Simulation summary

PBEsol run on monoclinic Mo₂O₈TiW (Cm) finished: calculated electronic band gap = 0.00 eV